Crystal, Space group, Case, Method, Remark, Energy relative to the R-3c structure [meV/atom]
ferroelectric NbLiO3, -, -, rSCAN, doubtful: it includes the strain energy of another functional's geometry, -32.62
LaAlO3, I4/mcm, -, GGA-PBEsol, -, 0.20
rhombohedral LaGaO3, R-3c, started as R3c, vdW-DF-cx, -, 0.00